Simulation summary

compound  symmetry  system  functional  remark  result  lab value
Ti₂N₂O  Cmc2₁  -  LDA+U  doubtful  hole conductivity effective mass (directional harmonic mean) 2.093 m_e  -
gallium(II) sulfide  R3m  +3.6% uniaxial strain along [0001]  PBE  -  hole conductivity effective mass (directional harmonic mean) 0.497 m_e  -
ordered Cd₀.₅Zn₀.₅Te  R3m  -  GLLB-SC  -  hole conductivity effective mass (directional harmonic mean) 0.193 m_e  -
Rb4IrAuC4  P-3m1  -  PBEsol  doubtful  hole conductivity effective mass (directional harmonic mean) 0.541 m_e  -
HfGeO4  I41/a  +3% biaxial strain in the (001) plane  rev-vdW-DF2  doubtful  hole conductivity effective mass (directional harmonic mean) 0.912 m_e  -
ZrHfPtSe6  R3  -  mBJ  -  hole conductivity effective mass (directional harmonic mean) 0.383 m_e  -
ZrSn₃S₈  R3̄m  -  PBEsol  -  hole conductivity effective mass (directional harmonic mean) 0.956 m_e; VRH shear modulus G 24.39 GPa; Young's modulus E in the Hill approximation 60.84 GPa; C11 76.71 GPa; C12 22.80 GPa  -
Mg3P2  P-3m1  -  PBEsol  -  hole conductivity effective mass (directional harmonic mean) 0.294 m_e; VRH shear modulus G 30.03 GPa; Young's modulus E in the Hill approximation 77.85 GPa; C11 117.1 GPa; C12 54.84 GPa  -
cristobalite-type boron phosphate  I4̄  -0.5% uniaxial strain along [100]  r2SCAN  doubtful  hole conductivity effective mass (directional harmonic mean) 3.667 m_e  -
Ag₂GeS₃  Cmc2₁  -  r2SCAN  -  hole conductivity effective mass (directional harmonic mean) 0.954 m_e  -
sodium antimony disulfide  R3̄m  -  rev-vdW-DF2  doubtful  hole conductivity effective mass (directional harmonic mean) 0.739 m_e  -
15R-SiC  R3m  +0.75% biaxial strain in the (0001) plane  GFN1-xTB (tight binding)  -  hole conductivity effective mass (directional harmonic mean) 0.880 m_e; strain energy 1.904 meV per atom; mean in-plane stress σ_∥ (positive = tensile) 3.575 GPa  unstrained SiC (4H, P63mc): hole mass 1 m_e (300 K)
Mg2CdZn3O6  P3m1  +2% biaxial strain in the (0001) plane  PBE  -  hole conductivity effective mass (directional harmonic mean) 0.768 m_e; strain energy 5.214 meV per atom; mean in-plane stress σ_∥ (positive = tensile) 3.222 GPa  -
Ta3N5  Imm2  -1.5% biaxial strain in the (001) plane  PBEsol  -  hole conductivity effective mass (directional harmonic mean) 0.428 m_e; strain energy 9.024 meV per atom; mean in-plane stress σ_∥ (positive = tensile) -8.689 GPa  -
ordered Sc₀.₈In₀.₂N  Immm  -1.2% uniaxial strain along [001]  r2SCAN  -  hole conductivity effective mass (directional harmonic mean) 0.513 m_e; strain energy 2.075 meV per atom; uniaxial stress (+ tensile, − compressive) -4.468 GPa  -
ordered ScAl₀.₅Ga₀.₅O₃  R3  +1.2% biaxial strain in the (0001) plane  PBE  -  hole conductivity effective mass (directional harmonic mean) 1.024 m_e; strain energy 3.556 meV per atom; mean in-plane stress σ_∥ (positive = tensile) 4.809 GPa  -
ordered Hf₀.₅Zr₀.₅Sn₀.₅Ge₀.₅O₄  Pm  -1.5% uniaxial strain along [001], other dimensions held  PBEsol  -  hole conductivity effective mass (directional harmonic mean) 1.709 m_e; strain energy 2.547 meV per atom; uniaxial stress (+ tensile, − compressive) -4.170 GPa  -
Ba3SrTa2O9  P-3m1  +0.8% biaxial strain in the (11-20) plane  PBEsol  doubtful  hole conductivity effective mass (directional harmonic mean) 1.764 m_e  -
ZrTiO4  P2/c  -  r2SCAN  doubtful  hole conductivity effective mass (directional harmonic mean) 1.696 m_e  -
LiAgIn2S4  I-4  -  r2SCAN+D3(BJ)  -  hole conductivity effective mass (directional harmonic mean) 0.558 m_e  -
lithium niobite  P6₃/mmc  +2% biaxial strain in the (0001) plane  PBE  -  hole conductivity effective mass (directional harmonic mean) 0.582 m_e  -
ZnPb₂O₃  -  atomically thin sheet  LDA  doubtful  hole conductivity effective mass (directional harmonic mean) 0.768 m_e  -
octalithium stannate  P6₃cm  -  PBEsol  -  hole conductivity effective mass (directional harmonic mean) 2.011 m_e; VRH shear modulus G 43.15 GPa; Young's modulus E in the Hill approximation 108.4 GPa; C11 126.1 GPa; C12 55.48 GPa  -
HfSi₅N₈  I4̄  -  PBE  doubtful  hole conductivity effective mass (directional harmonic mean) 1.892 m_e  -